Compound & Symmetry & System & Theory & Remark & Result \\
\hline
beta-Ga2O3 & C2/m & N on O's site next to a vacancy of Ga, on the Ga site with 4 O neighbours at a mean 1.84 Å and the O site with 3 Ga neighbours at a mean 1.87 Å, net spin 1 μB at charge -1 and 0 μB at charge -2, in a metastable form at charge -1 & HSE06 & one charge is never the lowest (negative U); the host also self-traps holes; such barriers missed their lab check, and real ones can be far lower & nonradiative hole capture barrier in the Marcus approximation, charge state -2 before capture 0.06 eV \\
Hf$_{2}$Si$_{2}$O$_{5}$N$_{2}$ glass & - & reaction Hf-O + H2 → Hf-H + H-O of one molecule with one Hf-O bond, mean over 3 typical bonds & r2SCAN on r2SCAN+rVV10 geometries & the same calculation in r2SCAN+rVV10 missed its lab check on reaction energies; a learned potential made the glass; the search is unsure in glasses with a metal; at some sites the attacked bond doesn't fully break; at some sites the search may have missed a lower form & reaction energy ΔE referenced to the isolated molecule and the bare glass, negative if favorable 1.88 eV \\
bimolecular gas-phase exchange AlH$_{2}$Cl + SiH$_{4}$ → AlH$_{3}$ + SiH$_{3}$Cl & - & - & CCSD(T)//ωB97X-D3(BJ) & not checked against measurements & singlet TS enthalpy relative to isolated reactants (T = 298 K) 83.2 kJ mol⁻¹ \\
O-deficient site (V_O) with 2 F added, close to the a-ZrO$_{2}$/a-Al$_{2}$O$_{3}$ interface & - & 0.1 Å into the amorphous Al2O3 from interface 1 & HSE06 & one site in one model; its depth differs with its charge; this method missed its lab check & a$_{iso}$ (17O, atom with the most spin, q = +1) -73.8 MHz \\
monoclinic HfO$_{2}$ & P2$_{1}$/c & complex formed by substitutional zirconium on the hafnium site and an oxygen interstitial, charge +1, spin 1/2, about C1 symmetry, nucleus: O with 3 Hf at 2.05 to 2.13 Å and 1 O at 2.29 Å, 2.29 Å from the atom with the most spin & r2SCAN on HSE06 geometries & this charge is never the stable one; in a test radical the isotropic part was over 25% off the all-electron value & isotropic ¹⁷O hyperfine constant A$_{iso}$ -27.6 MHz; anisotropic ¹⁷O hyperfine coupling constant b (A∥ = a + 2b) -19.4 MHz \\
β-Si$_{3}$N$_{4}$(0001) with 6.0 surface NH$_{2}$ and 6.0 surface NH species per square nanometre & - & reaction N-H* + HfCl4 → N-HfCl3* + HCl (first ligand exchange), 1.50 nm² cell & ωB97M-V//r2SCAN+rVV10 & not checked against measurements & ΔE$_{ads}$ before reaction (negative if bound) -1.43 eV \\
Ti(CH$_{3}$)Cl* → Ti(CH$_{3}$)* + Cl* step on Al-terminated Al$_{3}$Ti(110) at an Al(CH$_{3}$) precoverage of 5.7 nm⁻² & - & 1.4 nm² cell & rev-vdW-DF2 & this method missed its lab check on clean surfaces' barriers; the layer has a lower arrangement that the search missed; the barrier may be too high, as the path starts above the reactants' lowest state; the layer rearranges into a higher form than its reference, and a lower one may exist; the search may have missed a lower arrangement of the layer & activation energy (E$_{a}$) relative to the adsorbed reactant state 0.93 eV; difference in gas-referenced transition-state energy between the covered and clean surfaces (covered − clean) -0.16 eV \\
anatase TiO2 with 1 B for Ti and 1 Ta for Ti in 16 formula units & - & lowest arrangement found, stress-free & r2SCAN+rVV10 & this method missed its lab check; the rutile cell can't hold a distortion that may lower it; these methods wrongly put other TiO2 phases below rutile & E$_{rel}$ (rutile reference) 16.2 meV per formula unit \\